| formula | symmetry | case | functional | cell volume per atom [Å³/atom] |
|---|---|---|---|---|
| BaBi2Al2O7 | R32 | -1% uniaxial strain along [0001] | HSE06 | 18 |
| tetragonal YNi2P2 | P4/nmm | - | r2SCAN | 14 |